Computed values

interstitial H in amorphous Ga-Zn oxide (Ga:Zn = 1:1), mean over sites | HSE06 + transition-state theory with r2SCAN prefactors (remark: a learned potential made the glass; not checked against measurements; in r2SCAN it would probably ionise first at some sites) | log₁₀ Γ (Γ in s⁻¹), minimum-barrier H hop between metal sites, charge -1, T = 100 °C 2.5 | log₁₀ Γ (Γ in s⁻¹), minimum-barrier H hop between metal sites, charge -1, T = 250 °C 5.5 | log₁₀ Γ (Γ in s⁻¹), minimum-barrier H hop between metal sites, charge -1, T = 400 °C 7.2
O vacancy holding two H in amorphous In-Ga-Zn oxide (In:Ga:Zn = 2:1:3), site mean | HSE06 (relaxed in HSE06) + transition-state theory with r2SCAN prefactors (remark: a learned potential made the glass; not checked against measurements; a larger cell would probably lower r2SCAN's barrier at some sites) | common logarithm of the lowest-barrier rate per second for one of two metal-bound H moving to form a hydroxyl, the other H staying on metal, q = 0, 100 °C -0.7 | common logarithm of the lowest-barrier rate per second for one of two metal-bound H moving to form a hydroxyl, the other H staying on metal, q = 0, 250 °C 3.2 | common logarithm of the lowest-barrier rate per second for one of two metal-bound H moving to form a hydroxyl, the other H staying on metal, q = 0, 400 °C 5.4
V_O filled by one H in amorphous In-Zn-O, In:Zn = 1:2, site mean | HSE06 + transition-state theory with r2SCAN prefactors (remark: a learned potential made the glass; not checked against measurements; in r2SCAN it would probably ionise first at some sites) | log₁₀ Γ (Γ in s⁻¹), minimum-barrier hop from metal-bonded H to hydroxyl, charge +1, T = 100 °C -3.2 | log₁₀ Γ (Γ in s⁻¹), minimum-barrier hop from metal-bonded H to hydroxyl, charge +1, T = 250 °C 1.5 | log₁₀ Γ (Γ in s⁻¹), minimum-barrier hop from metal-bonded H to hydroxyl, charge +1, T = 400 °C 4.1
V_O in a-In-Ga-Zn-O (In:Ga:Zn = 1:1:2), site mean | DD-PBE0 + transition-state theory with r2SCAN prefactors (remark: a learned potential made the glass; not checked against measurements) | common logarithm of the vacancy jump frequency in s⁻¹ over the lowest barrier, charge state +2, at 100 °C 3.6 | common logarithm of the vacancy jump frequency in s⁻¹ over the lowest barrier, charge state +2, at 250 °C 6.4 | common logarithm of the vacancy jump frequency in s⁻¹ over the lowest barrier, charge state +2, at 400 °C 7.9
an O vacancy holding one H in amorphous In-Ga-Zn oxide (In:Ga:Zn = 3:1:1), mean over sites | r2SCAN + transition-state theory (remark: a learned potential made the glass; not checked against measurements; in r2SCAN it would probably ionise first at some sites) | log₁₀ Γ (Γ in s⁻¹), minimum-barrier H hop between metal sites, charge +1, T = 100 °C -5.3 | log₁₀ Γ (Γ in s⁻¹), minimum-barrier H hop between metal sites, charge +1, T = 250 °C 0.1 | log₁₀ Γ (Γ in s⁻¹), minimum-barrier H hop between metal sites, charge +1, T = 400 °C 3.0
O vacancy holding two H in amorphous In-Ga-Zn oxide (In:Ga:Zn = 1:3:6), site mean | HSE06 + transition-state theory with r2SCAN prefactors (remark: a learned potential made the glass; not checked against measurements) | common logarithm of the lowest-barrier rate per second for one of two metal-bound H moving to form a hydroxyl, the other H staying on metal, q = 0, 100 °C -1.7 | common logarithm of the lowest-barrier rate per second for one of two metal-bound H moving to form a hydroxyl, the other H staying on metal, q = 0, 250 °C 2.5 | common logarithm of the lowest-barrier rate per second for one of two metal-bound H moving to form a hydroxyl, the other H staying on metal, q = 0, 400 °C 4.9
hydrogen interstitial defect in a-In-Ga-O, In/Ga = 3/1, site mean | DD-PBE0 + transition-state theory with r2SCAN prefactors (remark: a learned potential made the glass; not checked against measurements) | log10 of the intersite proton jump rate in Hz at 100 °C, lowest-barrier hop between O sites, charge state +1 6.7 | log10 of the intersite proton jump rate in Hz at 250 °C, lowest-barrier hop between O sites, charge state +1 8.2 | log10 of the intersite proton jump rate in Hz at 400 °C, lowest-barrier hop between O sites, charge state +1 9.3
O vacancy filled by one H in amorphous In-Ga-Zn oxide, In:Ga:Zn atomic ratio 1:1:4, site mean | DD-PBE0 + transition-state theory with r2SCAN prefactors (remark: a learned potential made the glass; not checked against measurements; in r2SCAN it would probably ionise first at some sites) | log₁₀ Γ (Γ in s⁻¹), minimum-barrier H hop between metal sites, charge +1, T = 100 °C -11.6 | log₁₀ Γ (Γ in s⁻¹), minimum-barrier H hop between metal sites, charge +1, T = 250 °C -4.5 | log₁₀ Γ (Γ in s⁻¹), minimum-barrier H hop between metal sites, charge +1, T = 400 °C -0.5
O vacancy filled by one H in amorphous In-Ga-Zn oxide, In:Ga:Zn atomic ratio 2:3:1, site mean | HSE06 + transition-state theory with r2SCAN prefactors (remark: a learned potential made the glass; not checked against measurements; in r2SCAN it would probably ionise first at some sites) | log₁₀ Γ (Γ in s⁻¹), minimum-barrier H hop between metal sites, charge +1, T = 100 °C -4.2 | log₁₀ Γ (Γ in s⁻¹), minimum-barrier H hop between metal sites, charge +1, T = 250 °C 0.7 | log₁₀ Γ (Γ in s⁻¹), minimum-barrier H hop between metal sites, charge +1, T = 400 °C 3.4
H$_{2}$ interstitial in amorphous In-Zn oxide with a cation ratio of In:Zn = 5:1, sites beside voids, averaged | HISS + transition-state theory with r2SCAN prefactors (remark: a learned potential made the glass; not checked against measurements) | log10 k, k in s⁻¹, for the lowest-barrier conversion H$_{2}$ → one H on metal + one hydroxyl, charge state 0, 100 °C 2.4 | log10 k, k in s⁻¹, for the lowest-barrier conversion H$_{2}$ → one H on metal + one hydroxyl, charge state 0, 250 °C 5.3 | log10 k, k in s⁻¹, for the lowest-barrier conversion H$_{2}$ → one H on metal + one hydroxyl, charge state 0, 400 °C 6.9
oxygen vacancy occupied by two hydrogen atoms in low-density amorphous InGaZnO$_{4}$ (5.53 g/cm³), site mean | HISS + transition-state theory with r2SCAN prefactors (remark: a learned potential made the glass; not checked against measurements) | log₁₀ Γ (Γ in s⁻¹), minimum-barrier H hop between metal sites, charge 0, T = 100 °C 1.3 | log₁₀ Γ (Γ in s⁻¹), minimum-barrier H hop between metal sites, charge 0, T = 250 °C 4.6 | log₁₀ Γ (Γ in s⁻¹), minimum-barrier H hop between metal sites, charge 0, T = 400 °C 6.5
an O vacancy holding one H in amorphous In-Ga-Zn oxide (In:Ga:Zn = 1:2:1), mean over sites | HISS + transition-state theory with r2SCAN prefactors (remark: a learned potential made the glass; not checked against measurements; in r2SCAN it would probably ionise first at some sites) | log₁₀ Γ (Γ in s⁻¹), minimum-barrier hop from metal-bonded H to hydroxyl, charge +1, T = 100 °C -5.9 | log₁₀ Γ (Γ in s⁻¹), minimum-barrier hop from metal-bonded H to hydroxyl, charge +1, T = 250 °C -0.5 | log₁₀ Γ (Γ in s⁻¹), minimum-barrier hop from metal-bonded H to hydroxyl, charge +1, T = 400 °C 2.6
interstitial H in amorphous In-Zn oxide (In:Zn = 2:1), mean over sites | DD-PBE0 + transition-state theory with r2SCAN prefactors (remark: a learned potential made the glass; not checked against measurements; only 9 of 32 sites gave a value; in r2SCAN it would probably ionise first at most sites; a larger cell would probably lower r2SCAN's barrier at most sites) | log₁₀ Γ (Γ in s⁻¹), minimum-barrier hop from metal-bonded H to hydroxyl, charge -1, T = 100 °C -2.3 | log₁₀ Γ (Γ in s⁻¹), minimum-barrier hop from metal-bonded H to hydroxyl, charge -1, T = 250 °C 2.2 | log₁₀ Γ (Γ in s⁻¹), minimum-barrier hop from metal-bonded H to hydroxyl, charge -1, T = 400 °C 4.8
V_O filled by one H in amorphous In-Zn-O, In:Zn = 1:3, site mean | HISS + transition-state theory with r2SCAN prefactors (remark: a learned potential made the glass; not checked against measurements; only 10 of 21 sites gave a value; in r2SCAN it would probably ionise first at some sites) | log₁₀ Γ (Γ in s⁻¹), minimum-barrier H hop between metal sites, charge +1, T = 100 °C -6.9 | log₁₀ Γ (Γ in s⁻¹), minimum-barrier H hop between metal sites, charge +1, T = 250 °C -1.0 | log₁₀ Γ (Γ in s⁻¹), minimum-barrier H hop between metal sites, charge +1, T = 400 °C 2.3
H interstitial in 1:3:2 (In:Ga:Zn) amorphous In-Ga-Zn oxide, site mean | HSE06 (relaxed in HSE06) + transition-state theory with r2SCAN prefactors (remark: a learned potential made the glass; not checked against measurements) | log10 of the intersite proton jump rate in Hz at 100 °C, lowest-barrier hop between O sites, charge state +1 4.6 | log10 of the intersite proton jump rate in Hz at 250 °C, lowest-barrier hop between O sites, charge state +1 7.0 | log10 of the intersite proton jump rate in Hz at 400 °C, lowest-barrier hop between O sites, charge state +1 8.3
H$_{2}$ interstitial in amorphous In-Ga oxide with a cation ratio of In:Ga = 2:1, sites beside voids, averaged | HSE06 + transition-state theory with r2SCAN prefactors (remark: a learned potential made the glass; not checked against measurements) | log10 k, k in s⁻¹, for the lowest-barrier conversion H$_{2}$ → one H on metal + one hydroxyl, charge state 0, 100 °C 3.9 | log10 k, k in s⁻¹, for the lowest-barrier conversion H$_{2}$ → one H on metal + one hydroxyl, charge state 0, 250 °C 6.3 | log10 k, k in s⁻¹, for the lowest-barrier conversion H$_{2}$ → one H on metal + one hydroxyl, charge state 0, 400 °C 7.6
V_O in a-In-Ga-Zn-O (In:Ga:Zn = 4:2:3), site mean | HSE06 + transition-state theory with r2SCAN prefactors (remark: a learned potential made the glass; not checked against measurements) | common logarithm of the vacancy jump frequency in s⁻¹ over the lowest barrier, charge state +2, at 100 °C 5.1 | common logarithm of the vacancy jump frequency in s⁻¹ over the lowest barrier, charge state +2, at 250 °C 7.4 | common logarithm of the vacancy jump frequency in s⁻¹ over the lowest barrier, charge state +2, at 400 °C 8.7
an O vacancy in amorphous In-Zn oxide (In:Zn = 1:5), mean over sites | HISS + transition-state theory with r2SCAN prefactors (remark: a learned potential made the glass; not checked against measurements) | common logarithm of the vacancy jump frequency in s⁻¹ over the lowest barrier, charge state +2, at 100 °C 3.9 | common logarithm of the vacancy jump frequency in s⁻¹ over the lowest barrier, charge state +2, at 250 °C 6.5 | common logarithm of the vacancy jump frequency in s⁻¹ over the lowest barrier, charge state +2, at 400 °C 7.9
an O vacancy holding one H in amorphous In-Ga-Zn oxide (In:Ga:Zn = 10:1:1), mean over sites | HSE06 + transition-state theory with r2SCAN prefactors (remark: a learned potential made the glass; not checked against measurements; in r2SCAN it would probably ionise first at some sites) | log₁₀ Γ (Γ in s⁻¹), minimum-barrier H hop between metal sites, charge +1, T = 100 °C -8.5 | log₁₀ Γ (Γ in s⁻¹), minimum-barrier H hop between metal sites, charge +1, T = 250 °C -2.2 | log₁₀ Γ (Γ in s⁻¹), minimum-barrier H hop between metal sites, charge +1, T = 400 °C 1.2
two H at a single O vacancy site in amorphous Ga Zn oxide with Ga and Zn in the atomic ratio 5:1, site mean | HSE06 + transition-state theory with r2SCAN prefactors (remark: a learned potential made the glass; not checked against measurements) | log₁₀ Γ (Γ in s⁻¹), minimum-barrier H hop between metal sites, charge 0, T = 100 °C 0.9 | log₁₀ Γ (Γ in s⁻¹), minimum-barrier H hop between metal sites, charge 0, T = 250 °C 4.3 | log₁₀ Γ (Γ in s⁻¹), minimum-barrier H hop between metal sites, charge 0, T = 400 °C 6.2
V_O filled by one H in amorphous In-Ga-O, In:Ga = 1:5, site mean | HISS + transition-state theory with r2SCAN prefactors (remark: a learned potential made the glass; not checked against measurements) | log₁₀ Γ (Γ in s⁻¹), minimum-barrier H hop between metal sites, charge +1, T = 100 °C -8.4 | log₁₀ Γ (Γ in s⁻¹), minimum-barrier H hop between metal sites, charge +1, T = 250 °C -2.2 | log₁₀ Γ (Γ in s⁻¹), minimum-barrier H hop between metal sites, charge +1, T = 400 °C 1.2
H interstitial in 4:1:1 (In:Ga:Zn) amorphous In-Ga-Zn oxide, site mean | HISS + transition-state theory with r2SCAN prefactors (remark: a learned potential made the glass; not checked against measurements; in r2SCAN it would probably ionise first at some sites) | log₁₀ Γ (Γ in s⁻¹), minimum-barrier H hop between metal sites, charge -1, T = 100 °C 0.1 | log₁₀ Γ (Γ in s⁻¹), minimum-barrier H hop between metal sites, charge -1, T = 250 °C 3.8 | log₁₀ Γ (Γ in s⁻¹), minimum-barrier H hop between metal sites, charge -1, T = 400 °C 5.9
V_O in a-In-Ga-Zn-O (In:Ga:Zn = 1:4:1), site mean | HISS + transition-state theory with r2SCAN prefactors (remark: a learned potential made the glass; not checked against measurements; in r2SCAN it would probably ionise first at most sites; a larger cell would probably lower r2SCAN's barrier at most sites) | common logarithm of the vacancy jump frequency in s⁻¹ over the lowest barrier, charge state 0, at 100 °C -17.8 | common logarithm of the vacancy jump frequency in s⁻¹ over the lowest barrier, charge state 0, at 250 °C -8.7 | common logarithm of the vacancy jump frequency in s⁻¹ over the lowest barrier, charge state 0, at 400 °C -3.6
two H at a single O vacancy site in amorphous In Zn oxide with In and Zn in the atomic ratio 1:1, site mean | DD-PBE0 + transition-state theory with r2SCAN prefactors (remark: a learned potential made the glass; not checked against measurements) | log₁₀ Γ (Γ in s⁻¹), minimum-barrier H hop between metal sites, charge 0, T = 100 °C 4.7 | log₁₀ Γ (Γ in s⁻¹), minimum-barrier H hop between metal sites, charge 0, T = 250 °C 7.2 | log₁₀ Γ (Γ in s⁻¹), minimum-barrier H hop between metal sites, charge 0, T = 400 °C 8.6